Computed values

compound; symmetry; case; theory; remark; result; experiment
V7Ge; No. 139; -; PET-MAD-S 1.6 (machine-learned potential); -; "Hill-averaged shear modulus GH 48.83 GPa; VRH-averaged elastic modulus E 133.7 GPa; C11 236.1 GPa; C12 126.1 GPa; C13 143.2 GPa; C33 233.0 GPa"; -
Cr2In3ScO12; No. 38; -; r²SCAN; -; average nearest-neighbor distance around Sc (CN = 6) 2.148 Å; -
Sn4Pd5Ag3Zr4; No. 215; -; MACE-MPA-0 (machine-learned potential); -; maximum zone-centre phonon frequency ω_max of the modelled cell 191.2 1/cm; -
MgCuS2; P3m1; -; PBEsol; -; "mean density of states in a window of roughly ±0.2 eV centred on EF 0.623 states/eV per atom; average electron speed at the Fermi level 2.984 10⁵ m/s"; -
Bi5SbSe2Te7; No. 1; iodine incorporated on the selenium sublattice (ISe) (next to 6 Bi), substituted fraction x = 1/4; rVV10; doubtful; energy of substitution 0.06 eV; -
mercuric oxide; No. 154; -; vdW-DF2; -; "calculated widest gap in the density of states around EF 1.027 eV; calculated E_LUMO − E_HOMO 1.027 eV"; HgO (Pnma): band gap = 2.2 eV
(111)-oriented Rh6Mn2B surface; No. 225; t_film = 13.4 Å; PBEsol+DMFT; -; "largest lasting magnetic moment of any d shell in the paramagnetic regime 4.148 μ_B; maximum short-time (τ = 0) d-shell moment 4.226 μ_B"; -
ordered Mg0.2Hg0.6Zn0.2Te; No. 160; -; r²SCAN; -; enthalpy of formation -0.43 eV atom⁻¹; -